Computed values

diamond cubic silicon (Fd-3m, no. 227), Pt on a lattice site complexed with an O interstitial, total spin moment of 0 μB in the 0 charge state and 1 μB in the -1 charge state / DD-r2SCAN (remark: such values missed their lab check) / emission FWHM at 0 K for electron capture in charge state 0 0.11 eV / full width at half maximum of the emission band at 0 K for hole capture at charge -1 0.11 eV
Ru(0001), with a quarter layer of O in hcp hollows (2×2), band of the antisymmetric C-H stretch of CH3 bonded to Pt (6 modes per cell) at the reacting site after the step Pt(MeCp)Me3 → C9H15Pt* + H* (Pt(MeCp)Me3 dissociates at a C-H bond of the ring's methyl), 1.0 nm² surface cell / r2SCAN+rVV10 (remark: the product may have lower forms) / average length of the stretching bonds 1.092 angstrom / interatomic force constant along the bond axis, from the Cartesian Hessian 30.5 eV/Å²
symmetric-dimer (2×1) reconstruction of bare diamond(100), etch step CHF3(g) → CF2 (near the surface, with no covalent bond to it) + F (on 1 C) + H (on 1 C) (CHF3 breaking its C-F bond), cell area 1.01 nm² / r2SCAN+rVV10 (remark: r2SCAN+rVV10's magnetism here may be an artefact) / change in outward dipole moment per cell from the initial surface to the adsorbed products 0.08 e Å
one Ta atom on free-standing pristine monolayer 1H-WSe2, at 6% biaxial tension / HSE06+rVV10 on r2SCAN+rVV10 geometries (remark: not checked against measurements; a trap on the path costs more to leave) / ΔE‡ for passage through the sheet, relative to the landing site 0.02 eV
single Ir_Al defect 2.9 Å beneath the Al-terminated NiAl(100) surface / RPBE on rescaled rev-vdW-DF2 geometries (remark: the same calculation in rev-vdW-DF2 missed its lab check on pure metals; the clean slab may be magnetic) / substitution energy of Ir for Al relative to bulk Ir and bulk Al 0.66 eV
HI on Si-terminated tetragonal WSi<sub>2</sub>(112) in the presence of preadsorbed chlorine (4.8 × 10¹⁴ atoms/cm²), supercell area of 1.24 nm² / r2SCAN+rVV10//rev-vdW-DF2 (remark: the same calculation in rev-vdW-DF2 missed its lab check on clean surfaces; an adsorbed state may be short-lived) / ΔE<sub>ads</sub> relative to the clean surface (positive = weaker adsorption) 0.17 eV
bare Cu<sub>2</sub>O(111) surface, C atom (in CH3; bonded to 3 H, and to O of the surface; one of 2 alike) of reacted AlMe3 (split into CH3Al (on O), CH3 (on O) and CH3CuO (with CuO from the slab, with no bond to the surface)), 0.81 nm⁻² coverage / r2SCAN+rVV10 (remark: another termination may be more stable; the surface is metastable, as it has a lower form; includes a rearrangement of the slab; other products may be lower) / smallest bonded C–H distance 1.09 angstrom / d<sub>max</sub>(C–H) 1.10 angstrom / C(adsorbate)-O(surface) bond distance 1.42 angstrom / perpendicular height above the outermost heavy atom of the adsorbate-free substrate 1.9 angstrom
(Mg, Sn) co-doped layered hexagonal GaN with 4.17% Mg and 4.17% Sn on the cation sites, layers held flat, zero pressure, one Ga<sub>44</sub>Mg<sub>2</sub>Sn<sub>2</sub>N<sub>48</sub> SQS / r2SCAN+rVV10 / volume/cation 22.50 Å3 / c/a lattice parameter ratio 1.413
the gas-phase protolysis MoO2(CH3O)Br + CH3OH → MoO2(CH3O)2 + HBr / ωB97M-V//ωB97X-D3(BJ) / Eckart transmission coefficient for the highest-energy transition state at 100 °C 1.3 / Eckart transmission coefficient for the highest-energy transition state at 200 °C 1.2 / Eckart transmission coefficient for the highest-energy transition state at 300 °C 1.1 / Eckart transmission coefficient for the highest-energy transition state at 400 °C 1.1
OsSi (osmium monosilicide) (Pm-3m, no. 221), antisite disorder, long-range order parameter S = 0.75 (S = 1 fully ordered, S = 0 fully random), ferromagnetic starting moments / DFT-PBEsol (remark: the lattice partly rebuilt itself on relaxing; relaxed without spin) / r.m.s. atomic displacement √⟨u²⟩ relative to the lattice sites 0.35 angstrom / largest principal strain against the perfect crystal at equal volume, in any cell, uncertain by up to 2 points 2.6 %
amorphous oxide with a metal composition of In:Ga:Zn = 2:3:1, Ga atom (bonded to 4 O; 2.91 Å from the defect) at an O vacancy holding one H (charge -1; as H on metal; the missing O was bonded to 1 In and 2 Ga; nearest metals Ga at 1.7 Å, In at 1.8 Å, Ga at 2.1 Å, Ga at 3.0 Å and Ga at 3.5 Å) / DFT-r2SCAN (remark: such values missed their lab check; a learned potential made the glass; the structure isn't a minimum in HSE06; metals trap two of the electrons, and in HSE06 such forms are almost never as stable as charge +1; includes a lasting rearrangement of the glass) / gallium-71 quadrupolar coupling C_Q 19.5 MHz / quadrupolar asymmetry 0.35
reaction SiCl<sub>4</sub>* → SiCl<sub>3</sub>* + Cl* on Co/Si-terminated CoSi(100) precovered with 1.9 (EtCp) per nm², supercell area of 1.56 nm² / harmonic transition-state theory on optB88-vdW//rev-vdW-DF2 (remark: the same calculation in rev-vdW-DF2 missed its lab check on clean surfaces' barriers; DFT didn't follow the whole path; may be too fast, as any rise to the separated fragments isn't counted) / log10 of the forward rate coefficient in s⁻¹ at 200 °C 8.1 / log10 of the forward rate coefficient in s⁻¹ at 300 °C 8.9 / log10 of the forward rate coefficient in s⁻¹ at 400 °C 9.4
amorphous In-Ga oxide (In:Ga = 1:2), Ga atom (bonded to 5 O at 1.91 to 2.00 Å), defect-free, quenched sample 3 / LAK on r2SCAN geometries (remark: such values missed their lab check; a learned potential made the glass) / gallium-71 quadrupolar coupling C_Q -13.1 MHz
Pca2_1 ZrO<sub>2</sub> (001) slab in vacuum (6 cation layers), polar axis c, each 1 by 2 cell of 53 Å² takes up 2 OH⁻ on the positive face and as many H⁺ on the negative, and has 1 O vacancy plus mid-film doping with 2 Y for Zr / r2SCAN+rVV10 (remark: not checked against measurements; the doped film is only metastable; includes a rearrangement of a face; sensitive to the arrangement of H; its sign can depend on which middle layer the dopants took) / dopant-induced shift in the vacuum-level step ΔE<sub>vac</sub> (P+ surface minus P− surface) -1.39 eV
HCOOH adsorbed on the (111) face of iridium after preadsorption of 1.9 C5H4CH3 groups per nm², supercell area of 1.61 nm² / optB88-vdW//rev-vdW-DF2 (remark: the same calculation in rev-vdW-DF2 missed its lab check on clean surfaces; the clean surface's cell may differ in width) / ΔE<sub>ads</sub> relative to the clean surface (positive = weaker adsorption) 0.08 eV
reaction AlCl3* → AlCl2* + Cl* on Al-terminated γ-TiAl(110) precovered with 17.5 Al per nm², supercell area of 1.37 nm² / rev-vdW-DF2 / Al-Cl bond length in the transition state (breaking bond) 3.02 angstrom / modulus of the imaginary harmonic frequency of the transition structure on a rigid slab 32 1/cm / net adsorbate charge at the transition state from Bader analysis -1.22 e / E<sub>ZPE</sub>(TS) − E<sub>ZPE</sub>(IS) -0.02 eV